First-principles data

formula & symmetry & functional & remark & alloy formation enthalpy from the R3m parent compounds InGaZnO₄ and InAlZnO₄ [meV/atom] \\
\hline
In₃Al₂GaZn₃O₁₂ & Cm & PBE+D3 & doubtful: it includes the strain energy of another functional's geometry & -2.631 \\